Simulation summary

According to r²SCAN, Pd3PtSi4 (space group Pm, monoclinic) has a n(Pd 4d) per atom summed over filled states of 9.2, a band center ε_4d − E_F of occupied Pd states of -4.69 eV, a n(Pt 5d) per atom summed over filled states of 8.9, a band center ε_5d − E_F of occupied Pt states of -4.98 eV, a n(Si 3p) per atom summed over filled states of 2.7 and a band center ε_3p − E_F of occupied Si states of -4.67 eV.
At the r²SCAN level, Cr3Co2Ga2 (space group R3m, rhombohedral) shows a n(Cr 3d) per atom summed over filled states of 5.1, a band center ε_3d − E_F of occupied Cr states of -2.21 eV, a n(Co 3d) per atom summed over filled states of 7.9, a band center ε_3d − E_F of occupied Co states of -1.91 eV, a n(Ga 4s) per atom summed over filled states of 1.1 and a band center ε_4s − E_F of occupied Ga states of -7.43 eV.
According to r²SCAN, LaFeP2 (space group P4/nmm, tetragonal) has a n(La 5d) per atom summed over filled states of 2.2, a n(La 4f) per atom summed over filled states of 0.2, a band center ε_4f − E_F of occupied La states of -2.24 eV, a n(Fe 3d) per atom summed over filled states of 6.8, a band center ε_3d − E_F of occupied Fe states of -2.83 eV and a n(P 3p) per atom summed over filled states of 3.6.
According to r²SCAN, Ti3V3Ir2 (space group R32, rhombohedral) has a n(Ti 3d) per atom summed over filled states of 3.0, a band center ε_3d − E_F of occupied Ti states of -1.76 eV, a n(V 3d) per atom summed over filled states of 3.9, a band center ε_3d − E_F of occupied V states of -1.61 eV, a n(Ir 5d) per atom summed over filled states of 7.9 and a band center ε_5d − E_F of occupied Ir states of -3.51 eV.
At the r²SCAN level, Nd2Fe17N3 (space group R-3m) shows a n(Nd 5d) per atom summed over filled states of 2.3, a band center ε_5d − E_F of occupied Nd states of -2.69 eV, a n(Fe 3d) per atom summed over filled states of 6.7, a band center ε_3d − E_F of occupied Fe states of -2.66 eV, a n(N 2p) per atom summed over filled states of 4.2 and a band center ε_2p − E_F of occupied N states of -5.29 eV.
According to r²SCAN, LaFe2Al5 (space group Immm, orthorhombic) has a n(La 5d) per atom summed over filled states of 2.3, a band center ε_5d − E_F of occupied La states of -2.14 eV, a n(La 4f) per atom summed over filled states of 0.2, a band center ε_4f − E_F of occupied La states of -1.36 eV, a n(Fe 3d) per atom summed over filled states of 6.9 and a band center ε_3d − E_F of occupied Fe states of -2.20 eV.
According to r²SCAN, In8GaBi2 (space group C2/m, monoclinic) has a n(Ga 4p) per atom summed over filled states of 2.0, a band center ε_4p − E_F of occupied Ga states of -3.57 eV, a n(Bi 6s) per atom summed over filled states of 1.8, a band center ε_6s − E_F of occupied Bi states of -10.73 eV, a n(Bi 6p) per atom summed over filled states of 3.1 and a band center ε_6p − E_F of occupied Bi states of -2.63 eV.
At the r2SCAN+rVV10 level, TlAgHg2Cl6 (space group C2/c, monoclinic) shows a n(Tl 6s) per atom summed over filled states of 2.0, an occupied Tl 6s band center relative to the valence band maximum of -3.25 eV, a n(Tl 6p) per atom summed over filled states of 0.8, a n(Ag 4d) per atom summed over filled states of 9.9, an occupied Ag 4d band center relative to the valence band maximum of -1.69 eV and a n(Hg 5d) per atom summed over filled states of 9.9.
At the r²SCAN level, LiScGe (space group P-62m, hexagonal) shows a n(Sc 3d) per atom summed over filled states of 1.8, a band center ε_3d − E_F of occupied Sc states of -1.80 eV, a n(Ge 4s) per atom summed over filled states of 1.5, a band center ε_4s − E_F of occupied Ge states of -8.36 eV, a n(Ge 4p) per atom summed over filled states of 3.7 and a band center ε_4p − E_F of occupied Ge states of -2.05 eV.
According to r²SCAN, Zr6CP2 (space group C2/m, monoclinic) has a n(Zr 4d) per atom summed over filled states of 3.1, a band center ε_4d − E_F of occupied Zr states of -2.05 eV, a n(C 2p) per atom summed over filled states of 3.3, a band center ε_2p − E_F of occupied C states of -3.22 eV, a n(P 3p) per atom summed over filled states of 3.7 and a band center ε_3p − E_F of occupied P states of -4.01 eV.
According to r2SCAN+rVV10, BaAu3Sb (space group Cmcm, orthorhombic) has a n(Sb 5p) per atom summed over filled states of 4.0 and a band center ε_5p − E_F of occupied Sb states of -3.08 eV.
According to r²SCAN, Bi6HfO8(PO4)2 (space group C2, monoclinic) has a n(P 3p) per atom summed over filled states of 1.1, an occupied P 3p band center relative to the valence band maximum of -5.06 eV, a n(O 2p) per atom summed over filled states of 5.0 and an occupied O 2p band center relative to the valence band maximum of -2.57 eV.
According to r²SCAN, Ca3Rh2Au (space group P4/mmm, tetragonal) has a n(Rh 4d) per atom summed over filled states of 9.0, a band center ε_4d − E_F of occupied Rh states of -1.47 eV, a n(Au 5d) per atom summed over filled states of 9.9 and a band center ε_5d − E_F of occupied Au states of -4.60 eV.
At the r2SCAN+rVV10 level, Mg4GeSe6 (space group Cc) shows a n(Ge 4s) per atom summed over filled states of 1.2, an occupied Ge 4s band center relative to the valence band maximum of -9.60 eV, a n(Ge 4p) per atom summed over filled states of 2.4, a n(Se 4p) per atom summed over filled states of 5.1 and an occupied Se 4p band center relative to the valence band maximum of -2.03 eV.
According to r²SCAN, Y3CoC4 (space group Immm, orthorhombic) has a n(Y 4d) per atom summed over filled states of 2.0, a band center ε_4d − E_F of occupied Y states of -3.20 eV, a n(Co 3d) per atom summed over filled states of 7.6, a band center ε_3d − E_F of occupied Co states of -2.23 eV, a n(C 2p) per atom summed over filled states of 3.2 and a band center ε_2p − E_F of occupied C states of -4.43 eV.
According to r²SCAN, IrZn2 (space group Pnma, orthorhombic) has a n(Ir 5d) per atom summed over filled states of 8.6, a band center ε_5d − E_F of occupied Ir states of -2.31 eV, a n(Zn 3d) per atom summed over filled states of 10 and a band center ε_3d − E_F of occupied Zn states of -7.16 eV.